amorphous InGaZnO4 of low density (5.53 g/cm³), O atom (bonded to 2 In, 1 Ga and 1 Zn; 2.86 Å from the defect) at an O vacancy holding one H (charge +1; as H on metal; the missing O was bonded to 1 In, 1 Ga and 1 Zn; nearest metals Zn at 1.9 Å, In at 2.1 Å, Ga at 2.7 Å, Zn at 3.4 Å and Zn at 3.4 Å) by HSE06 on r²SCAN geometries (remark: such values missed their lab check; a learned potential made the glass; includes a lasting rearrangement of the glass) -> C_Q(¹⁷O) -2.51 MHz